First-principles data

transition-state theory on rev-vdW-DF2//r2SCAN+rVV10 predicts that the reaction [C3H5O]* + Ru(tmm)(CO)3 → [C3H5O]Ru(tmm)(CO)2* + CO (Ru(tmm)(CO)3 = tricarbonyl(trimethylenemethane)ruthenium) at a full inhibitor layer of acetone (bound by acetone → C3H5O* + ½ H2; 4.4 per nm²) on clean (0001) facet of Ru (1.57 nm² supercell, gas pressure 10 Pa) (remark: not checked against measurements; from a constrained structure, not a true saddle; with estimated vibrations) has a lg(k/s⁻¹) for the reaction starting from the adsorbed state, 250 °C of -9.4.

transition-state theory on rev-vdW-DF2//r2SCAN+rVV10 gives the reaction [C5H14NSi]* + InCp → C5H5* + [C5H14NSi]In* (InCp = (cyclopentadienyl)indium) at a full inhibitor layer of (dimethylamino)trimethylsilane (bound by SiMe3(NMe2) → SiC5H14N* + ½ H2; 2.0 per nm²) on clean (110) facet of Mo (1.54 nm² supercell, gas pressure 10 Pa) (remark: not checked against measurements; from a constrained structure, not a true saddle; with estimated vibrations) a lg(k/s⁻¹) for the reaction starting from the adsorbed state, 250 °C of 3.8.

transition-state theory on optB88-vdW//r2SCAN+rVV10 predicts that the reaction O-H* + HfCl4 → O-HfCl3* + HCl at a full inhibitor layer of 1,2,4-triazole (bound by triazole + OH* → C2H2N3* + H2O; 4.2 per nm²) on a-HfO2 with a surface OH coverage of 6.7 per nm² (1.19 nm² supercell, gas pressure 10 Pa) (remark: not checked against measurements; from a constrained structure, not a true saddle; one patch of a glass that a learned potential made; with estimated vibrations) has a lg(k/s⁻¹) for the reaction starting from the adsorbed state, 250 °C of -11.4.

transition-state theory on r2SCAN+rVV10 gives the reaction Hf(NMe2)4 → Hf(NMe2)3* + NMe2* (Hf(NMe2)4 = tetrakis(dimethylamido)hafnium) at a full inhibitor layer of butylsilane (bound by SiH3(nBu) → SiC4H11* + ½ H2; 4.7 per nm²) on bare W(110) (1.48 nm² cell, gas at 10 Pa) (remark: not checked against measurements; from a constrained structure, not a true saddle; with estimated vibrations) a lg(k/s⁻¹) for the reaction starting from the adsorbed state, 250 °C of -46.0.

transition-state theory on optB88-vdW//r2SCAN+rVV10 gives the reaction Mo(MeCp)(CO)2(NO) → Mo(MeCp)(CO)(NO)* + CO (Mo(MeCp)(CO)2(NO) = dicarbonyl(methylcyclopentadienyl)(nitrosyl)molybdenum) at a full inhibitor layer of (dimethylamino)trimethylsilane (bound by SiMe3(NMe2) + H* → SiC3H9* + C2H7N; 2.8 per nm²), less one molecule per cell, on a-SiO2 with a surface OH coverage of 4.1 per nm² (1.45 nm² supercell, gas pressure 10 Pa) (remark: not checked against measurements; an unconfirmed saddle; one patch of a glass that a learned potential made; the slab has a lower form; with estimated vibrations) a lg(k/s⁻¹) for the reaction starting from the adsorbed state, 250 °C of -4.3.

transition-state theory on ωB97M-V//r2SCAN+rVV10 gives the reaction NH2* + APTES → C9H22NO3Si* + NH3 (APTES = (3-aminopropyl)triethoxysilane) on a-Si3N4 with 4.3 NH2/nm² and 4.3 NH/nm² (1.16 nm² supercell, gas pressure 10 Pa) (remark: r2SCAN+rVV10 missed its lab check on sticking probabilities; a higher saddle may lie on the way; crowded by its periodic images; its edge-sharing tetrahedra may be unusually reactive; one patch of a glass that a learned potential made; the slab has a lower form) a lg(k/s⁻¹) for the reaction starting from the adsorbed state, 250 °C of -4.4.

transition-state theory on rev-vdW-DF2//r2SCAN+rVV10 gives the reaction [C6H5O]* + Ru(tmm)(CO)3 → [C6H5O]Ru(tmm)(CO)2* + CO (Ru(tmm)(CO)3 = tricarbonyl(trimethylenemethane)ruthenium) at a full inhibitor layer of phenol (bound by phenol → C6H5O* + ½ H2; 5.6 per nm²) on TiN(100) (clean surface) (1.78 nm² supercell, gas pressure 10 Pa) (remark: not checked against measurements; from a constrained structure, not a true saddle; other bonds change too; with estimated vibrations) a lg(k/s⁻¹) for the reaction starting from the adsorbed state, 250 °C of -101.5.

transition-state theory on optB88-vdW//r2SCAN+rVV10 predicts that the reaction Hf(NMe2)4 → C8H23HfN4* + H* (by C-H scission; Hf(NMe2)4 = tetrakis(dimethylamido)hafnium) at a full inhibitor layer of butanethiol (bound by BuSH → C4H9S* + ½ H2; 5.9 per nm²) on bare Cu(100) (1.01 nm² cell, gas at 10 Pa) (remark: not checked against measurements; a surface atom is drawn up, over an unknown barrier; from a constrained structure, not a true saddle; with estimated vibrations) has a lg(k/s⁻¹) for the reaction starting from the adsorbed state, 250 °C of -27.8.

transition-state theory on rev-vdW-DF2//r2SCAN+rVV10 gives the reaction Si-H* + HfCp(NMe2)3 → Si-Hf(C5H5)(NMe2)2* + HNMe2 (HfCp(NMe2)3 = (cyclopentadienyl)tris(dimethylamido)hafnium) on H-terminated Si0.5Ge0.5(100)-(2×1) (one H per dimer atom) (1.22 nm² supercell, gas pressure 10 Pa) (remark: this method missed its lab check on sticking probabilities; one random arrangement of the alloy; with estimated vibrations) a lg(k/s⁻¹) for the reaction starting from the adsorbed state, 250 °C of 7.4.

transition-state theory on HSE06-D3(BJ)//r2SCAN+rVV10 predicts that the reaction WOCl4 → WOCl3* + Cl* at a full inhibitor layer of aniline (bound by aniline + OH* → C6H6N* + H2O; 4.5 per nm²), less one molecule per cell, on a-Al2O3 with a surface OH coverage of 7.2 per nm² (1.11 nm² supercell, gas pressure 10 Pa) (remark: not checked against measurements; from a constrained structure, not a true saddle; its electronic state is in doubt; one patch of a glass that a learned potential made; the slab has a lower form; with estimated vibrations) has a lg(k/s⁻¹) for the reaction starting from the adsorbed state, 400 °C of -2.9.

transition-state theory on optB88-vdW//r2SCAN+rVV10 predicts that the reaction Hf(NMe2)4 → C8H23HfN4* + H* (by C-H scission; Hf(NMe2)4 = tetrakis(dimethylamido)hafnium) at a full inhibitor layer of aniline (bound by aniline → C6H6N* + H*; 2.7 per nm²), less one molecule per cell, on adsorbate-free (010) face of NiSi (Miller indices referred to the Pnma cell with b shortest) (1.13 nm² supercell, gas pressure 10 Pa) (remark: not checked against measurements; an unconfirmed saddle; the slab has a lower form; with estimated vibrations) has a lg(k/s⁻¹) for the reaction starting from the adsorbed state, 250 °C of -6.2.

transition-state theory on rev-vdW-DF2//r2SCAN+rVV10 gives the reaction RuCp2 → Ru(C5H5)* + C5H5* (opening one of the surface's Si-Si bonds; RuCp2 = bis(cyclopentadienyl)ruthenium) on Si(100)-(2×1), with one Cl on each dimer atom (1.18 nm² cell, gas at 10 Pa) (remark: this method missed its lab check on sticking probabilities; with estimated vibrations) a lg(k/s⁻¹) for the reaction starting from the adsorbed state, 250 °C of -22.5.

transition-state theory on optB88-vdW//r2SCAN+rVV10 predicts that the reaction [C6H5N]H* + MoO2Cl2 → [C6H5N]MoOCl2(OH)* at a full inhibitor layer of aniline (bound by aniline + OH* → C6H6N* + H2O; 3.6 per nm²) on native oxide of Co metal (wurtzite CoO(0001) model, 5.7 bridging OH groups per nm²) (1.40 nm² supercell, gas pressure 10 Pa) (remark: not checked against measurements; an unconfirmed saddle; its electronic state is in doubt; this method nearly closes the oxide's gap; with estimated vibrations) has a lg(k/s⁻¹) for the reaction starting from the adsorbed state, 400 °C of -4.4.

transition-state theory on rev-vdW-DF2//r2SCAN+rVV10 predicts that the reaction O-[C6H11]* + Ru(EtCp)2 → O-Ru(EtCp)* + [C6H11]EtCp (Ru(EtCp)2 = bis(ethylcyclopentadienyl)ruthenium) at a full inhibitor layer of 3-hexyne (bound by hexyne + H* → C6H11*; 2.7 per nm²), less one molecule per cell, on native oxide of tungsten, modeled as amorphous WO3 with 4.1 OH per nm² (1.46 nm² supercell, gas pressure 10 Pa) (remark: not checked against measurements; from a constrained structure, not a true saddle; one patch of a glass that a learned potential made; with estimated vibrations) has a lg(k/s⁻¹) for the reaction starting from the adsorbed state, 250 °C of -36.8.